First-principles data

| crystal | space group | functional | dE_g/dP [meV/GPa] | theoretical band-gap deformation potential dE_g/d ln V [eV] | theoretical volume deformation potential of the minimum direct band gap [eV] | bulk modulus (K) [GPa] |
|---|---|---|---|---|---|---|
| Ba3ZrNb4O15 | P4bm, tetragonal | r2SCAN meta-GGA | -48.7 | 6.73 | 6.71 | 138 |
| NaCdP | Pnma, orthorhombic | r2SCAN meta-GGA | 72.9 | -3.62 | -3.62 | 49.6 |
| BaAs | P-6m2 | r²SCAN+rVV10 | -14.3 | 0.49 | 2.30 | 34.7 |
| CoSc7I12 | R-3, rhombohedral | r²SCAN+rVV10 | -63.7 | 1.46 | 1.26 | 22.9 |
| HgCdS2 | Pna2_1, orthorhombic | r²SCAN+rVV10 | 29.2 | -1.82 | -1.82 | 62.2 |
| Sr3GeO | Imma, orthorhombic | r²SCAN+rVV10 | -29.9 | 1.56 | 1.56 | 52.0 |
| SrAuScTe3 | P2_1/m, monoclinic | r²SCAN+rVV10 | -39.4 | 1.63 | 1.48 | 41.4 |
| Ca2TaN3 | Cmce, orthorhombic | r2SCAN meta-GGA | -5.4 | 0.45 | 0.45 | 82.3 |